DFT results

With DFT-r2SCAN, we obtain for InAs (F-43m) (under a constant hydrostatic tension of 2 GPa, in tension along [111], other stresses relaxed, stress and strain counted from the hydrostatic state) a d(In–As) of the most stretched bond at tensile strain ε = 12.5% of 2.970 Å, a d(In–As) of the most stretched bond at tensile strain ε = 14.1% of 3.036 Å, a d(In–As) of the most stretched bond at tensile strain ε = 15% of 3.073 Å, a d(In–As) of the most stretched bond at tensile strain ε = 16.2% of 3.137 Å and a d(In–As) of the most stretched bond at tensile strain ε = 17.5% of 3.202 Å.